First-principles data

tantalum nitride(0001) surface (space group P-6m2), WC-type structure, 17.3 Å slab, with a stepped cut in a cell of 2.94 × 5.09 Å / r2SCAN meta-GGA (remark: r2SCAN probably overstates the clean faces' magnetism) / work function: 5.65 eV [expt.: TaN (phase not stated): work function 4.3 eV (film, approximate, gate metal)]
the gas-phase reaction Ge(OtBu)4 → Ge(OtBu)3 + OtBu / r2SCAN-D4//PBE0-D3(BJ) (remark: not checked against measurements) / ΔH_diss(298 K) of the bond: 360.5 kJ mol⁻¹
otherwise bare GaN(10-10), reaction H* + H* → H2(g) (recombinative desorption) at two bonded surface atoms (Al-H and N-H), 1.32 nm² cell / r2SCAN+rVV10 (remark: not checked against measurements) / ΔE_rxn (separated products): 1.73 eV / reaction energy with products still adsorbed: 1.46 eV / energy cost of desorbing the gaseous product from the surface: 0.27 eV
In-Ga-Zn oxide (amorphous, 2:1:1 metal atomic ratio), O atom (bonded to 3 In at 2.02 to 2.12 Å), defect-free, quenched sample 6 / r2SCAN meta-GGA (remark: such values missed their lab check; a learned potential made the glass) / ¹⁷O quadrupole coupling constant (C_Q): 3.06 MHz / EFG asymmetry parameter η: 0.56
vacuum-separated HfO2 (010) slab containing 12 cation planes and constructed from the non-centrosymmetric orthorhombic structure (space group Pca2_1), polar axis c, bare / r2SCAN+rVV10 (remark: not checked against measurements; the k-mesh can miss a band edge) / average ionization potential of the two surfaces: 7.44 eV / electron affinity referenced to the mean vacuum level of the two surfaces: 3.11 eV / theoretical E_g (counting any surface states): 4.33 eV
alpha-cristobalite SiO2 (101) surface, single silanol coverage 4.9 /nm², reaction Y-O-H* + Hf(NMe2)4 → Y-O-Hf(NMe2)3* + HNMe2 (next cycle's ligand exchange; following O-H* + YCp3 → O-Y(C5H5)2* + CpH and then O-Y(C5H5)2* + H2O → O-Y(C5H5)(OH)* + CpH and then O-Y(C5H5)(OH)* + H2O → O-Y(OH)2* + CpH; the grafted Y is bonded to three O and one OH of the surface), 1.63 nm² cell / transition-state theory on HSE06-D3(BJ)//r2SCAN+rVV10 (remark: r2SCAN+rVV10 missed its lab check on barriers; a barrierless path may exist; a lower path may exist; a surface group had already gained or lost an atom, unlike in the equation; the reference surface relaxed to a lower form; the starting fragment isn't quite the equation's) / log10 of the surface reaction rate constant in s⁻¹, starting from the adsorbed state, at 100 °C: 10.3 / log10 of the surface reaction rate constant in s⁻¹, starting from the adsorbed state, at 200 °C: 10.8 / log10 of the surface reaction rate constant in s⁻¹, starting from the adsorbed state, at 300 °C: 11.1 / log10 of the surface reaction rate constant in s⁻¹, starting from the adsorbed state, at 400 °C: 11.3
amorphous In-Ga-Zn oxide (In:Ga:Zn = 1:1:4), Ga atom (bonded to 4 O; 3.89 Å from the defect) at an O vacancy (charge 0; the missing O was bonded to 1 In, 1 Ga and 1 Zn; nearest metals In at 1.9 Å, Zn at 2.0 Å, Ga at 2.0 Å, Zn at 3.2 Å and Zn at 3.3 Å) / LAK on r2SCAN geometries (remark: such values missed their lab check; a learned potential made the glass; it may ionize in a larger cell) / ⁷¹Ga NMR quadrupolar coupling parameter C_Q: 13.0 MHz
bare β-Si3N4(0001), S atom (bonded to 2 H, and to Si of the surface) of intact adsorbed H2S, coverage 0.67 per nm² / r2SCAN ΔSCF on r2SCAN+rVV10 geometries (remark: not checked against measurements; the surface is metastable, as it has a lower form; at best metastable, as a reacted form is lower) / XPS chemical shift of S 2p3/2 vs. S bonded to 2 H in H2S(g): 0.73 eV / initial-state contribution to the S 2p3/2 core-level shift relative to S bonded to 2 H in gas-phase H2S: 2.76 eV / final-state effect on the S 2p3/2 core-electron binding energy shift from S bonded to 2 H in gaseous H2S: -2.03 eV
non-polar orthorhombic Hf0.5Zr0.5O2 (space group Pbcn) doped with 12.5 cat.% Si, stress-free, one quasi-random Hf14Zr14Si4O64 cell / r2SCAN+rVV10 (remark: not checked against measurements) / theoretical E_g (counting any defect levels): 4.59 eV
thermal ALD cycle TaBr5 → purge → SiH2I2 → purge for TaSi2 on the Si-terminated (10-12) surface of TaSi2, doses: 10 Pa for 2 s then 100 Pa for 10 s, with 5 s purges / a mean-field microkinetic model on RPBE//rev-vdW-DF2 (worse than guessing on published processes) (remark: this model missed its lab check; some by-products' volatility is assumed; no growth of TaSi2; that may be false, as this functional puts deposition too far uphill) / net GPC (Si, 400 °C): 0.13 atoms/nm² / net GPC (Ta, 400 °C): 0.067 atoms/nm²
hydroxylated wurtzite ZnO(0001) (5.6 bridging OH/nm²) with 3.7 OH/nm² exchanged for F, 1.08 nm² cell / r2SCAN+rVV10 (remark: the polar slab has an unscreened field) / N_broken (back bonds, per cell): 0.0
magnesium oxide (space group Fm-3m), recoiling O atom, bonded to 6 Mg, 184-atom cell at 0 K, kicked about 3° off [100], 3° from pointing at a bonded neighbour, on a line that passes 0.1 Å from the Mg atom 2.1 Å ahead, one trajectory after a recoil of 106 eV / r2SCAN molecular dynamics / time at which the potential energy reaches its maximum: 4.6 fs / PKA displacement at the potential energy maximum: 1.41 Å / minimum Mg–Mg pair separation r_min attained in the simulation box: 1.66 Å / shortest Mg-O interatomic distance in the supercell during the trajectory: 0.82 Å / minimum O–O pair separation r_min attained in the simulation box: 1.72 Å
clean (111) surface of copper, reaction [I]* + Hf(NMe2)4 → NMe2* + [I]Hf(NMe2)3 (Hf(NMe2)4 = tetrakis(dimethylamido)hafnium) at a full inhibitor layer of iodoethane (bound by EtI → C2H5* + I*; 2.7 per nm²), 1.48 nm² cell / optB88-vdW//r2SCAN+rVV10 (remark: not checked against measurements) / reaction energy from the separated reactants to the separated products: 0.73 eV
CF3 adsorbate on a clean RuAl(110) substrate, coverage 1.00 per nm², reacted: split into CF (on Ru) and 2 × F (on Al and Ru), 2 C-F bonds opened / rev-vdW-DF2 (remark: the same calculation in r2SCAN+rVV10 missed its lab check; other products may be lower) / E_ads for reactive adsorption from the gas phase (negative if exothermic): -4.06 eV
gaseous PMe⁺, doublet, cation of: methylphosphorus / ωB97X-D3(BJ) / distance between the phosphorus and carbon atoms: 1.731 Å
vanadium disilicide (space group P6222), stoichiometric crystal / PBEsol + transition-state theory with r2SCAN vibrations (remark: the same calculation in r2SCAN missed its lab check on diffusion in compounds; leaves out a mechanism that could be faster; a lower path may exist) / E_a(Si, ⊥ c, 300 °C) for net transport, non-tracer: 2.80 eV / base-10 logarithm of the in-plane (basal) diffusion coefficient of Si for net transport rather than tracer motion, in cm²/s, at 100 °C: -39.2 / base-10 logarithm of the in-plane (basal) diffusion coefficient of Si for net transport rather than tracer motion, in cm²/s, at 300 °C: -26.0 / base-10 logarithm of the in-plane (basal) diffusion coefficient of Si for net transport rather than tracer motion, in cm²/s, at 400 °C: -22.3
O-site F dopant in amorphous InGaZnO (In/Ga/Zn = 5/1/6), at an O site originally bonded to Zn at 1.90 Å, Zn at 1.93 Å, In at 2.09 Å / HISS (remark: a learned potential made the glass; not checked against measurements; one site in one model; the ion has left its site, so it's more like an interstitial near a neutral vacancy; includes a lasting rearrangement of the glass) / (+/-) charge transition level below the CBM: -0.74 eV
SiGe etching in water (cluster GeH2(SiH3)-SiH3, Ge-Si bond broken by 2 HF), 3 further explicit waters, etchant at 1 mol/L, its parts already together, direct path with no adduct / ωB97M-V/SMD//B3LYP-D4 (remark: this method missed its lab check) / Gibbs energy change ΔG for forming the prereaction complex from the separated reactants at 25 °C: 31.2 kJ mol⁻¹ / ΔG(TS) vs. isolated reactants at 25 °C (Ge–F formation, Ge–Si scission, 4 H transfers): 178.8 kJ mol⁻¹ / free energy of the product complex with respect to the isolated reactants at 25 °C: 19.7 kJ mol⁻¹
clean (100) surface of TiN, reaction Ru(tmm)(CO)3 → Ru(tmm)(CO)2* + CO* (Ru(tmm)(CO)3 = tricarbonyl(trimethylenemethane)ruthenium) at a full inhibitor layer of CF3COOH (bound by CF3COOH → C2O2F3* + ½ H2; 5.6 per nm²), 1.78 nm² cell, gas at 10 Pa / transition-state theory on optB88-vdW//r2SCAN+rVV10 (remark: not checked against measurements; from a constrained structure, not a true saddle; its electronic state is in doubt; the final products' energy is unknown; with estimated vibrations) / log10(net TOF / s⁻¹) at 150 °C, without competing reactions: -66.4 / log10(net TOF / s⁻¹) at 250 °C, without competing reactions: -54.2 / log10(net TOF / s⁻¹) at 350 °C, without competing reactions: -45.8
gas-phase reaction Nb(NtBu)(NEt2)3 → Nb(NtBu)(NHEt)(NEt2)2 + C2H4 / r2SCAN-D4//PBE0-D3(BJ) (remark: not checked against measurements) / one-step enthalpy of the transition state relative to the reactants at 298 K: 258.0 kJ mol⁻¹
Σ27 (115)[1-10] symmetric tilt grain boundary in bcc Mo / r2SCAN + Landauer transport (remark: this method missed its lab check; may not be converged) / area-normalized resistance: 0.816 fΩ m² / mean electron reflectivity: 50.2 % / Landauer–Büttiker conductance per unit area: 0.6153 ×10¹⁵ S/m²
clean (110) surface of tungsten, reaction [C2H3O2]* + Hf(NMe2)4 → NMe2* + [C2H3O2]Hf(NMe2)3* (Hf(NMe2)4 = tetrakis(dimethylamido)hafnium) at a full inhibitor layer of acetic acid (bound by AcOH → C2H3O2* + ½ H2; 7.4 per nm²), 1.48 nm² cell, gas at 10 Pa / transition-state theory on rev-vdW-DF2//r2SCAN+rVV10 (remark: not checked against measurements; from a constrained structure, not a true saddle; the final products' energy is unknown; with estimated vibrations) / log10(net TOF / s⁻¹) at 150 °C, without competing reactions: -94.0 / log10(net TOF / s⁻¹) at 250 °C, without competing reactions: -77.3 / log10(net TOF / s⁻¹) at 350 °C, without competing reactions: -66.0
RhCl(PF3)* -> Rh(PF3)* + Cl* on RhSi(011) with the MnP structure, Si-terminated, in the b < a < c setting / harmonic transition-state theory on optB88-vdW//rev-vdW-DF2 (remark: the same calculation in rev-vdW-DF2 missed its lab check on barriers) / log10 k_fwd (s⁻¹) at 200 °C: 9.6 / log10 k_fwd (s⁻¹) at 300 °C: 10.2 / log10 k_fwd (s⁻¹) at 400 °C: 10.5 / log10 of the reverse rate constant in s⁻¹ at 300 °C, per site at unit coverages: 8.5
unsupported (001) slab of rutile TiO2 (space group P42/mnm) containing 10 cation layers, 2×2 cell, with 2 NH3 taken up on each face per 84 Å² cell / PBEsol on r2SCAN+rVV10 geometries (remark: not checked against measurements) / γ_surf (mean of both faces, relative to the crystal and free NH3 at 0 K): 0.86 J/m² / integral adsorption energy per NH3, starting from the uncovered film (negative for exothermic uptake): -1.187 eV
clean (110) surface of tantalum, reaction HfCl4 → HfCl2* + Cl* + Cl* (in which further bonds part too), 1.23 nm² cell, gas at 10 Pa / transition-state theory on r2SCAN+rVV10 (remark: this method missed its lab check on sticking probabilities; a higher saddle may lie on the way; other bonds change too) / log10 of the rate constant of the reverse reaction in s⁻¹ at 250 °C: 8.7
In-Ga-Zn oxide (amorphous, 2:2:1 metal atomic ratio), O atom (bonded to 3 In and 1 Ga; 2.56 Å from the defect) at interstitial H (charge -1; as a hydroxyl; nearest metals Ga at 2.4 Å, In at 2.6 Å, In at 2.6 Å, In at 2.6 Å and In at 2.9 Å) / r2SCAN meta-GGA (remark: such values missed their lab check; a learned potential made the glass; it may ionize in a larger cell; metals trap two of the electrons, and in HSE06 such forms are almost never as stable as charge +1) / ¹⁷O quadrupole coupling constant (C_Q): 3.27 MHz / EFG asymmetry parameter η: 0.16
reaction Al(C2H5)(hfac)* → Al(C2H5)* + hfac* on Al-terminated θ-CuAl2(001), hfac: hexafluoroacetylacetonate / harmonic transition-state theory on rev-vdW-DF2 (remark: this method missed its lab check on barriers; no saddle was found on the path) / log10 k_fwd (s⁻¹) at 200 °C: 1.0 / log10 k_fwd (s⁻¹) at 300 °C: 3.3 / log10 k_fwd (s⁻¹) at 400 °C: 5.0
cassiterite (tin dioxide), P_i defect / DD-RSH-CAM (remark: a lower state may be missing; a further charge may be stable; this method missed its lab check) / highest thermodynamically stable charge state: 5 e / lowest stable defect charge state: 0.00 e
aqueous reaction of water with Si(NH2)3-NH2 (a model cluster for silicon nitride) that breaks the Si–N bond with the help of H2PO4⁻, 3 further explicit waters, etchant at 1 mol/L, associative path / ωB97M-V/C-PCM//B3LYP-D4 (remark: this method missed its lab check; ωB97M-V's Si-N barriers are far below those from measured etch rates) / Gibbs free energy of activation ΔG‡ at 25 °C for the greatest climb from the reactants or any previously reached minimum (whether or not on the path): 66.3 kJ mol⁻¹ / decadic logarithm of the Eyring–Polanyi rate per bond in s⁻¹ at 25 °C with etchant at 1 mol dm⁻³: 1.2
gas-phase DEA reaction HfCl4(NH3) + e⁻ → HfCl3(NH3)⁻ + Cl / PBE0-D3(BJ)//ωB97X-D3(BJ) (remark: not checked against measurements) / thermodynamic threshold (T = 0 K): 4.29 eV
the gas-phase reaction Hf(NMe2)3(OtBu) → Hf(NMe2)2(OtBu) + NMe2 / a collision-limit estimate on r2SCAN-D4//PBE0-D3(BJ) (remark: not checked against measurements) / log₁₀ of the upper-bound high-pressure-limit rate coefficient in s⁻¹ at 200 °C: -20.1 / log₁₀ of the upper-bound high-pressure-limit rate coefficient in s⁻¹ at 300 °C: -13.1 / log₁₀ of the upper-bound high-pressure-limit rate coefficient in s⁻¹ at 400 °C: -8.2
monoclinic P21/c ZrO2 with 3.12% cation-site Ba doping and 1.56% of O sites vacant for charge compensation, clamped to the polar phase's (001) plane at -1% biaxial strain, in its own lowest orientation, one quasi-random Zr31BaO63 cell / DFT (PBEsol) (remark: not checked against measurements) / smallest pseudocubic lattice constant: 5.002 Å / intermediate axis length of the pseudocubic unit cell: 5.223 Å / largest of the three pseudocubic cell lengths: 5.333 Å